Computed values

Q: What does PET-OMat-S (machine-learned potential) give for Al3P2As in P3m1?
A: The bulk modulus is 77 GPa.

Q: What does GGA-PBEsol give for Cs₂Pd₃Se₄ in Fmmm?
A: The bulk modulus is 20 GPa.

Task: estimate the r²SCAN result for CsK2In2I5 in C2/m.
Answer: bulk modulus 12 GPa

Task: estimate the GGA-PBEsol result for ZrCuIn₂ in P4/mmm.
Answer: bulk modulus 106 GPa

Q: What does GGA-PBEsol give for Tl4As3Bi in Amm2?
A: The bulk modulus is 41 GPa.

Q: What does GGA-PBEsol give for WNi₃ in P6₃/mmc?
A: The bulk modulus is 268 GPa.

Q: What does SevenNet-0 (machine-learned potential) give for CaZn₃S₄ in Amm2 (remark: doubtful: the cell is unstable against strain in DFT)?
A: The bulk modulus is 60 GPa.

Q: What does GGA-PBEsol give for ordered HgS₀.₂Te₀.₈ in Imm2?
A: The bulk modulus is 44 GPa.